Computed values

Compound & Case & Theory & Remark & Most stable defect charge state with the Fermi energy at the amorphous HfO2 valence-band edge [e] & Stable charge state at the CBM of amorphous HfO2 [e] \\
\hline
H_i point defect near the interface of a-HfO2 on a-SiO2 & host a-HfO2, depth from interface 2: 4.0 Å, bonded neighbors: 1 O at q = +1, 3 Hf at q = -1 & HISS & one site in one model; shallow levels aren't counted; its depth differs with its charge & 1 & -1 \\
O-deficient site (V_O) with added H close to the a-HfO2/a-Al2O3 interface & in the amorphous Al2O3, 0.1 Å away from interface 1 & DFT-r2SCAN & one site in one model; shallow levels aren't counted; the passivant doesn't stay bonded at the defect; its depth differs with its charge & 3 & 1 \\